[rev-vdW-DF2] an adlayer of CH3CH(CH2)CH3 on Al/Cu-terminated θ-CuAl2(101), 1.41 nm² cell (remark: at best metastable in rev-vdW-DF2; may be far too high, as forms that rebuild the surface were set aside): Φ at 7.1 adsorbates per nm² = 3.70 eV, average Bader charge per adsorbate at a coverage of 7.1 nm⁻² = -0.57 e
[r2SCAN+rVV10//rev-vdW-DF2] the reaction SiCl4* → SiCl3* + Cl* on Ru/Si-terminated CsCl-type RuSi(110) precovered with 6.2 Cl per nm², 0.97 nm² cell (remark: the same calculation in rev-vdW-DF2 missed its lab check on clean surfaces' barriers; the search may have missed a lower arrangement of the layer; DFT didn't follow the whole path; the clean surface's value is doubtful): difference in gas-referenced transition-state energy between the covered and clean surfaces (covered − clean) = 1.31 eV
[r2SCAN+rVV10] H/Si(110) surface, H-covered everywhere but the reaction site, reaction AsH2C(CH3)3(g) → AsHC(CH3)3* + H* (dissociative adsorption) at two top atoms that face each other across a trough (bare Si and bare Si), 1.25 nm² supercell: As-Si internuclear distance across the new bond in the optimized product structure = 2.40 Å, H-Si internuclear distance across the new bond in the optimized product structure = 1.49 Å
[rev-vdW-DF2] SiH3CH3 on silicon-terminated tetragonal MoSi2(112) with a pre-existing CO coverage of 9.7 per nm², supercell area of 1.24 nm² (remark: the surface itself rearranges; the layer rearranges into a lower form than its reference; an adsorbed state may be short-lived; the layer has a lower arrangement that the search missed; may include a further rebuilding of the surface): net charge of the adsorbed species by Bader analysis = 0.11 e, work function shift upon adsorption = -0.66 eV, highest harmonic wavenumber of the adsorbate = 3055 cm⁻¹
[r2SCAN] amorphous In-Ga oxide (In:Ga = 2:1), In atom (bonded to 5 O; 3.90 Å from the defect) at an O vacancy (charge 0; the missing O was bonded to 2 In and 1 Ga; nearest metals In at 1.7 Å, Ga at 1.9 Å, In at 2.4 Å, In at 3.4 Å and In at 3.4 Å) (remark: not checked against measurements; a learned potential made the glass; it may ionize in a larger cell; with the core hole its sign may differ): In 1s XPS binding energy shift (initial-state approximation) referenced to the mean of all In sites in the defect-free film = 0.34 eV, In 1s binding energy shift in the initial-state approximation, relative to the same atom without the defect = 0.01 eV
[DD-PBE0 on HSE06 geometries] cassiterite (SnO2), Ni-for-Sn substitution (Ni_Sn), charge -1, spin 3/2, about D2h symmetry, nucleus: Sn with 6 O at 2.05 to 2.09 Å, 3.67 Å from the atom with the most spin, mean of 4 alike (remark: the ground state is unsure): Voronoi spin population of the atom = 0.001 electrons
[ωB97M-V/SMD//B3LYP-D4] first transition state in the aqueous cleavage of the Si-C bond of Si(OSiH3)2(OH)-CH3 (a cluster model of a low-k organosilicate) by HF with H3O⁺, 3 further explicit waters, etchant at 1 mol/L, its parts already together, associative path; at this point: Si-F forms and 3 H transfers: Si–C(leaving group) Wiberg bond index = 0.84, IAO-derived charge of the silicon center = 1.81 e, intrinsic atomic orbital (IAO) charge of the departing carbon = -0.92 e, Wiberg index for the partially formed Si-F bond = 0.17
[HISS] a Ge vacancy near the interface of Al2O3 on Ge(001), 0.6 Å into the Ge from interface 1, the upper (001) face of Ge against Al2O3, at a site bonded to 2 Ge + 2 O (remark: one site in one model; includes a wider rearrangement of the stack; the carrier is trapped on other atoms nearby; its rebonding leaves an atom further out short of a bond; not converged with the cell's size; the same calculation in HSE06 missed its lab check): ε(0/-1) − E_VBM, Ge = 0.17 eV, ε(-1/-2) − E_VBM, Ge = 0.79 eV
[HSE06 on r2SCAN+rVV10 geometries] layered hexagonal Al0.67Sc0.33N alloyed with Y (16.7% of the cation sublattice), flat layers imposed, epitaxially strained to the (0001) plane of the wurtzite phase at -1% biaxial strain, single Al24Sc16Y8N48 SQS (remark: not checked against measurements): energy of the highest occupied state measured from the wurtzite film's, with the anions as the common reference = 1.13 eV, lowest unoccupied level with respect to that of the wurtzite film, using the anions for alignment = -0.87 eV
[optB88-vdW on rev-vdW-DF2 geometries] bare (-111)-oriented monoclinic ZrO2 surface, ordered monolayer of the thiol C6HF5S (R-SH → RS* + H*, R = pentafluorophenyl, H* on a surface anion), grafting density 3.38 molecules/nm², 3 per simulation cell (remark: this kind of calculation missed its lab check; such changes were mostly too negative): work function change upon coating (vacuum level shift, no band bending) = 0.96 eV
[r2SCAN on r2SCAN+rVV10 geometries] vacuum-separated ZrO2 (100) slab containing 6 cation planes and constructed from the non-centrosymmetric orthorhombic structure (space group Pca2_1), polarization axis c, 1×2 in-plane supercell, no surface passivation, 1 Zr replaced by Mg plus 1 O vacancy per 51 Å², substitution one cation layer below the outermost (remark: the same calculation in r2SCAN+rVV10 missed its lab check; the doped film is only metastable with the dopants in the middle; includes a rearrangement of a face with the dopants in the middle): Mg dopant segregation energy from the center of the film (negative favors segregation) = -0.624 eV per Mg
[rev-vdW-DF2//r2SCAN+rVV10] EtSH adsorbed on β-Si3N4(10-10) with 4.5 NH2 and 4.5 NH per nm², molecular adsorption, coverage 0.76 nm⁻² (remark: not checked against measurements): adsorbate binding energy E_b (more negative = stronger binding) = -0.55 eV